Calculated properties

Pd7Ba2 in R-3m, (0001) surface plane by r2SCAN → adsorption energy of H by r2SCAN -0.83 eV, adsorption energy of O by r2SCAN 0.33 eV, adsorption energy of H less that of O by r2SCAN -1.17 eV
Sr3Pd4P4 in Immm, (114) surface, slab: large by r2SCAN → adsorption energy of H by r2SCAN -0.45 eV, adsorption energy of S by r2SCAN -1.282 eV, adsorption energy of H less that of S by r2SCAN 0.83 eV